Computed values

Task: estimate the r2SCAN+rVV10//rev-vdW-DF2 result for the W(CO)6/NH3 process for W, W(CO)6(g) + 6 NH3(g) → W(s) + 6 HCN(g) + 6 H2O(g) (remark: this method missed its lab check, putting depositions too far uphill).
Answer: electronic reaction energy 8.18 eV, reaction free energy with each gas at 1 bar (200 °C) 4.13 eV, reaction free energy with each gas at 1 bar (300 °C) 3.39 eV and reaction free energy with each gas at 1 bar (400 °C) 2.65 eV